{"formula": "MgZn₃Se₄", "sg": "P4̄3m", "case": "point defect Bi_Zn, ordered alloy", "xc": "DD-RSH-CAM", "distance from the Bi atom to its nearest neighbour, Se (charge -1) [Å]": 2.78, "displacement of the Bi atom from the lattice site (charge -1) [Å]": 0.83}
{"formula": "zinc-blende ZnS(110) slab bearing two intact H₂S, one SH and one H for every three surface Zn atoms", "case": "band of the S-H stretch of hydrogen-bonded SH2 bonded to Zn (the lower in wavenumber of 2 such; one mode per cell), simulation cell of 1.2 nm²", "xc": "r²SCAN+rVV10", "mean length of the stretching bonds [Å]": 1.390, "Cartesian force constant between the bond's two atoms (along the bond) [eV/Å²]": 16.7, "hydrogen-bond length from H to S [Å]": 2.25}
{"formula": "α-germanium(II) selenide", "sg": "Pnma", "case": "point defect Pd_Ge", "xc": "DD-RSH-CAM", "remark": "a further charge may be stable", "highest stable charge [e]": 0.00, "lowest stable charge [e]": -2}
{"formula": "cubic gallium monoarsenide", "case": "Ga_As-Liᵢ complex, charge 0, Cs but nearly C3v symmetry, local vibrational mode: the 4th highest of 4, mostly of atoms other than the defect's Li", "xc": "r²SCAN", "remark": "may lie within the host's longitudinal optical band", "share of the mode's kinetic energy (on a nearby Ga)": 0.40, "share of the mode's kinetic energy (on a Ga 2.49 Å from the defect's Li)": 0.36, "share of the mode's kinetic energy (on the defect's Li)": 0.05, "share of the mode's kinetic energy (on an As 2.54 Å from the defect's Li)": 0.04}
{"formula": "As₂Se₃ with an amorphous structure", "case": "reaction Se-Se + HF → Se-F + H-Se of one molecule with one Se-Se bond, reacting bond 2.35 Å long, chosen for a low transition-state energy, attacked atom Se bonded to 1 Se and 1 As, leaving atom Se bonded to 1 Se and 1 As, angle 92° to the bond", "xc": "rev-vdW-DF2 on r²SCAN+rVV10 geometries", "remark": "not checked against measurements; a learned potential made the glass", "energy of the molecule beside the bond before it reacts (relative to the free gas and the empty glass) [eV]": -0.40}
{"formula": "Al₂O₃(11̄02) (α phase, clean surface)", "case": "ordered monolayer of the thiol C8H18S (R-SH → RS* + H*, R = octyl, H* on a surface anion), 4.11 molecules/nm², 1 per cell", "xc": "rev-vdW-DF2", "remark": "not checked against measurements", "reaction energy per molecule (from the uncoated surface and the gas, negative if favourable) [eV]": -2.06, "reaction energy per area (from the uncoated surface and the gas, negative if favourable) [eV/nm²]": -8.5}
{"formula": "zinc-blende SiGe", "case": "point defect Cd_Si, an ordered alloy, charge 0, spin 1, about C3v symmetry, nucleus: Si with 4 Ge at 2.37 to 2.41 Å, 4.79 Å from the atom with the most spin, mean of 3 alike", "xc": "DD-PBE0 on HSE06 geometries", "remark": "the ground state is unsure; probably depends on the cell's size", "net spin on the atom (in its Voronoi cell) [electrons]": 0.015}
{"formula": "aqueous WO₂(OH)-OWO₂OH + OH⁻ reaction (W–O cleavage, WO₃ cluster model)", "case": "with 3 extra water molecules treated explicitly, 1 mol L⁻¹ etchant, via hydrolysis", "xc": "ωB97M-V/SMD//B3LYP-D4", "remark": "this method missed its lab check; the vibrations don't confirm a saddle; includes the metal's uptake of water; the metal may hold too few waters; forms with a further bridge, which can be much lower, were left out", "Gibbs energy of the transition state relative to the separated reactants (W-O breaks, 25 °C) [kJ/mol]": -82.9}
{"formula": "solution-phase reaction SiF₃(N(SiH₃)₂) + CH₃COOH = SiF₃(OC(O)(CH₃)) + SiH₃(NHSiH₃) (as written, in water)", "case": "undissociated species, c = 1 mol/L, pure H2O as implicit solvent only", "xc": "r²SCAN-D4/SMD//B3LYP-D4", "remark": "checked against only a few measurements", "Gibbs energy of reaction at 25 °C [kJ/mol]": -1.6}
{"formula": "Al/Ru-terminated RuAl(110) with adsorbed CH₂NC(CH₃)NCH", "xc": "RPBE//rev-vdW-DF2", "remark": "the same calculation in rev-vdW-DF2 missed its lab check; some starts fell apart, so it may be short-lived", "formation energy (against CH4(g), NH3(g) and H2(g)) [eV]": 6.02}
{"formula": "Ti2AlC", "sg": "P63/mmc", "case": "Pt on C's site", "xc": "r²SCAN", "magnetic moment of Pt [μB]": 0, "relaxation volume [Å³]": 12.1, "shortest Pt-C distance [Å]": 2.41, "shortest Pt-Ti distance [Å]": 2.43}
{"formula": "4H-SiC(0001) with a single hydrogen atom chemisorbed on each first-layer Si atom", "case": "etch step (*C)3Si• + SF6(g) → (*C)3SiF + SF5(g) (the dangling bond taking F from SF6), in-plane cell area of 0.98 nm²", "xc": "RPBE//r²SCAN+rVV10", "remark": "r2SCAN+rVV10 missed its lab check on barriers; on the hexagonally stacked one of this polytype's two terraces; semilocal DFT tends to lower or remove radicals' barriers", "activation barrier (from the adsorbed state) [eV]": 0.16, "transition-state energy (relative to the separated reactants) [eV]": 0.15, "reverse barrier (from the adsorbed products) [eV]": 2.57, "overall barrier (largest rise from any state to a later one, desorption included) [eV]": 0.16}
{"formula": "a-Al₂O₃/a-InGaZn₄O₇ stack", "case": "O atom (bonded to 3 Al at 1.80 to 1.90 Å; 1.9 Å from the defect's centre; 3.8 Å into the amorphous Al2O3 from the interface) at an O vacancy (charge +2; 5.1 Å into the amorphous Al2O3 from the interface) in a stack", "xc": "PBEsol ΔSCF on HSE06 geometries", "remark": "atoms' shifts narrowly missed their lab check; one small model of the interface; includes a wider rearrangement of the stack", "core-level O 1s binding-energy shift (relative to the mean line inside the amorphous Al2O3 without the defect) [eV]": 1.88, "initial-state part of the O 1s shift (relative to the mean line inside the amorphous Al2O3 without the defect) [eV]": 1.91, "final-state (screening) part of the O 1s shift (relative to the mean line inside the amorphous Al2O3 without the defect) [eV]": -0.03}
{"formula": "bare Ir(111)", "case": "C atom (bonded to 3 H and C; C-C 1.51 Å; one of 2 alike) of intact adsorbed Ir(acac)3, coverage 0.63 per nm²", "xc": "r²SCAN ΔSCF on r²SCAN+rVV10 geometries", "remark": "its lab check passed, but had no case like this", "core-level C 1s binding energy (from the Fermi level, calibrated to one measured line) [eV]": 284.06}
{"formula": "Al(CH₃)Cl* → Al(CH₃)* + Cl* on D0₂₃-ZrAl₃(110), Al-terminated", "xc": "rev-vdW-DF2", "Al-Cl distance in the transition state (breaking bond) [Å]": 3.12, "magnitude of the transition state's imaginary frequency (rigid slab) [cm-1]": 61, "net Bader charge on the adsorbate in the transition state [e]": -0.80, "zero-point correction to the forward barrier [eV]": -0.01}
{"formula": "α-cristobalite SiO2(101) with 4.9 single silanols per nm²", "case": "band of the O-H stretch of hydrogen-bonded OH2 bonded to Mg (one mode per cell) at the reacting site before the step Mg-O-H* + HfCl4 → Mg-O-HfCl3* + HCl (earlier: MgCp2 binds at O-H and loses Cp as CpH, then H2O replaces the grafted group's Cp with OH, releasing CpH), 1.6 nm² cell", "xc": "GGA-PBEsol", "remark": "other bonds also changed, which the equation doesn't show", "mean length of the stretching bonds [Å]": 1.016}